First-principles data

the reaction IrO(CH2CHCH2)* → Ir(CH2CHCH2)* + O* on Ir(111)
functional: harmonic transition-state theory on rev-vdW-DF2
remark: this method missed its lab check on barriers
200 °C forward rate constant, log10(k/s⁻¹): 8.5
300 °C forward rate constant, log10(k/s⁻¹): 9.3
400 °C forward rate constant, log10(k/s⁻¹): 9.9
log10 of the reverse rate constant in s⁻¹ at 300 °C, per site at unit coverages: 7.5

AlH₂(CH₃O)(a) → AlH₂(a) + CH₃O(a) at the Al-terminated Al₃Ta(110) surface
functional: harmonic transition-state theory on r2SCAN+rVV10//rev-vdW-DF2
remark: the same calculation in rev-vdW-DF2 missed its lab check on barriers
200 °C forward rate constant, log10(k/s⁻¹): 5.8
300 °C forward rate constant, log10(k/s⁻¹): 7.2
400 °C forward rate constant, log10(k/s⁻¹): 8.2
log10 of the reactive sticking probability at 300 °C: 0.0

the reaction CH3CH2C(O)CHCHCHCH* → CH3CH2C(O)CHCHCCH* + H* on Mo(110)
functional: harmonic transition-state theory on optB88-vdW//rev-vdW-DF2
remark: the same calculation in rev-vdW-DF2 missed its lab check on barriers
200 °C forward rate constant, log10(k/s⁻¹): 10.0
300 °C forward rate constant, log10(k/s⁻¹): 10.6
400 °C forward rate constant, log10(k/s⁻¹): 10.9
log10 of the reverse rate constant in s⁻¹ at 300 °C, per site at unit coverages: 4.0

reaction C5H6* → C5H5* + H* on the Ru(0001) surface
functional: harmonic transition-state theory on optB88-vdW//rev-vdW-DF2
remark: the same calculation in rev-vdW-DF2 missed its lab check on barriers
200 °C forward rate constant, log10(k/s⁻¹): 10.8
300 °C forward rate constant, log10(k/s⁻¹): 11.2
400 °C forward rate constant, log10(k/s⁻¹): 11.6
log10 of the reverse rate constant in s⁻¹ at 300 °C, per site at unit coverages: 4.2
log10 of the reactive sticking probability at 300 °C: 0.0

the reaction CH3O* → CH3* + O* on Si-terminated Mo3Si(110)
functional: harmonic transition-state theory on rev-vdW-DF2
remark: this method missed its lab check on barriers
200 °C forward rate constant, log10(k/s⁻¹): -2.8
300 °C forward rate constant, log10(k/s⁻¹): 0.0
400 °C forward rate constant, log10(k/s⁻¹): 2.0
log10 of the reverse rate constant in s⁻¹ at 300 °C, per site at unit coverages: -6.6

reaction Ir(Me-amd)(CO)2* → Ir(CH3NC(CH2)NCH3)(CO)2* + H* on Si-terminated IrSi(011) (axes b < a < c), Me-amd: N,N'-dimethylacetamidinate
functional: harmonic transition-state theory on r2SCAN+rVV10//rev-vdW-DF2
remark: the same calculation in rev-vdW-DF2 missed its lab check on barriers
200 °C forward rate constant, log10(k/s⁻¹): 1.2
300 °C forward rate constant, log10(k/s⁻¹): 3.1
400 °C forward rate constant, log10(k/s⁻¹): 4.4
log10 of the reverse rate constant in s⁻¹ at 300 °C, per site at unit coverages: 2.4
log10 of the reactive sticking probability at 300 °C: 0.0

the reaction CH3CH2CH* → CH3CH2C* + H* on Rh(211)
functional: harmonic transition-state theory on r2SCAN+rVV10//rev-vdW-DF2
remark: the same calculation in rev-vdW-DF2 missed its lab check on barriers; the slab's lower magnetic state isn't used
200 °C forward rate constant, log10(k/s⁻¹): 12.0
300 °C forward rate constant, log10(k/s⁻¹): 12.2
400 °C forward rate constant, log10(k/s⁻¹): 12.3
log10 of the reverse rate constant in s⁻¹ at 300 °C, per site at unit coverages: 5.4

reaction Ru(dmbd)(CO)3* → Ru(CO)3* + dmbd* on Al-terminated RuAl(100), dmbd: 2,3-dimethylbutadiene
functional: harmonic transition-state theory on rev-vdW-DF2
remark: this method missed its lab check on barriers; DFT didn't follow the whole path
200 °C forward rate constant, log10(k/s⁻¹): 9.1
300 °C forward rate constant, log10(k/s⁻¹): 9.8
400 °C forward rate constant, log10(k/s⁻¹): 10.3
log10 of the reverse rate constant in s⁻¹ at 300 °C, per site at unit coverages: -15.8
log10 of the reactive sticking probability at 300 °C: 0.0

surface reaction MoF₅* + H* → MoF₄* + HF* on the Si-terminated (112) surface of tetragonal MoSi₂
functional: harmonic transition-state theory on RPBE//rev-vdW-DF2
remark: only an estimate, as no saddle converged; further bonds break past the saddle
log10 of the forward rate constant in site⁻¹ s⁻¹ at 200 °C and unit coverages: -4.9
log10 of the forward rate constant in site⁻¹ s⁻¹ at 300 °C and unit coverages: -1.6
log10 of the forward rate constant in site⁻¹ s⁻¹ at 400 °C and unit coverages: 0.8
log10 of the reverse rate constant in s⁻¹ at 300 °C, per site at unit coverages: 4.1

CH₃C(O)CHC(CH₂)O(a) → CH₃CCHC(CH₂)O(a) + O(a) on CoAl(110)-Al/Co
functional: harmonic transition-state theory on optB88-vdW//rev-vdW-DF2
remark: the same calculation in rev-vdW-DF2 missed its lab check on barriers; the program warned about an electronic state
200 °C forward rate constant, log10(k/s⁻¹): 6.2
300 °C forward rate constant, log10(k/s⁻¹): 7.4
400 °C forward rate constant, log10(k/s⁻¹): 8.3
log10 of the reverse rate constant in s⁻¹ at 300 °C, per site at unit coverages: 3.6

Ta(NH₂)F₄* → Ta(HF)(NH)F₃* on the N-terminated ε-TaN(101̄1) surface
functional: harmonic transition-state theory on RPBE//rev-vdW-DF2
200 °C forward rate constant, log10(k/s⁻¹): -2.2
300 °C forward rate constant, log10(k/s⁻¹): 0.6
400 °C forward rate constant, log10(k/s⁻¹): 2.5
log10(k_−1/s⁻¹), reverse step, T = 300 °C: 5.8

dissociation of adsorbed SiCl₂F₂ into adsorbed SiClF₂ and an adsorbed Cl atom on Si-terminated PtSi(011) (axes b < a < c)
functional: harmonic transition-state theory on rev-vdW-DF2
remark: this method missed its lab check on barriers
200 °C forward rate constant, log10(k/s⁻¹): 7.2
300 °C forward rate constant, log10(k/s⁻¹): 8.1
400 °C forward rate constant, log10(k/s⁻¹): 8.7
log10 of the reverse rate constant in s⁻¹ at 300 °C, per site at unit coverages: -3.3
log10 of the reactive sticking probability at 300 °C: -5.5

the reaction RhF* + H* → Rh* + HF* on Al/Rh-terminated RhAl(110)
functional: harmonic transition-state theory on rev-vdW-DF2
remark: this method missed its lab check on barriers; the saddle is only one stage's, and another may be higher; DFT didn't follow the whole path
log10 of the forward rate constant in site⁻¹ s⁻¹ at 200 °C and unit coverages: 6.4
log10 of the forward rate constant in site⁻¹ s⁻¹ at 300 °C and unit coverages: 7.5
log10 of the forward rate constant in site⁻¹ s⁻¹ at 400 °C and unit coverages: 8.3
log10 of the reverse rate constant in s⁻¹ at 300 °C, per site at unit coverages: 11.6

reaction Co(cyclo[C(CHCH3)CHCHCHCH])(EtCp)* → Co(EtCp)* + cyclo[C(CHCH3)CHCHCHCH]* on Co(0001)
functional: harmonic transition-state theory on rev-vdW-DF2
remark: this method missed its lab check on barriers
200 °C forward rate constant, log10(k/s⁻¹): 4.6
300 °C forward rate constant, log10(k/s⁻¹): 6.1
400 °C forward rate constant, log10(k/s⁻¹): 7.2
log10 of the reverse rate constant in s⁻¹ at 300 °C, per site at unit coverages: -0.8

CCCCC(a) → CCC(a) + C2(a) at the Si-terminated NiSi₂(111) surface
functional: harmonic transition-state theory on RPBE//rev-vdW-DF2
remark: the surface itself rearranges
200 °C forward rate constant, log10(k/s⁻¹): 0.4
300 °C forward rate constant, log10(k/s⁻¹): 2.4
400 °C forward rate constant, log10(k/s⁻¹): 3.8
log10 of the reverse rate constant in s⁻¹ at 300 °C, per site at unit coverages: 6.9

the reaction Ti(NH2)I4* → TiI4* + NH2* on N/Ti-terminated TiN(100)
functional: harmonic transition-state theory on rev-vdW-DF2
remark: this method missed its lab check on barriers
200 °C forward rate constant, log10(k/s⁻¹): -4.6
300 °C forward rate constant, log10(k/s⁻¹): -1.1
400 °C forward rate constant, log10(k/s⁻¹): 1.4